DFT results

As8 Ge7 Se8 Sn1 (P2) by HSE06+D3(BJ) (remark: doubtful: it includes the strain energy of another functional's geometry) => energy relative to the composition-weighted average of GeAsSe and SnAsSe in their Pnna forms 3.704 meV per atom